r2SCAN+rVV10 run on a single Hf adatom on Cu(100) finished: distance to the nearest Cu atom (at the easiest hop's saddle) = 2.36 Å, height above the clean surface's outermost atom (at the easiest hop's saddle) = 1.69 Å, Bader charge (at the easiest hop's saddle) = 1.08 e, magnitude of its Hirshfeld spin moment (at the easiest hop's saddle) = 0.00 μB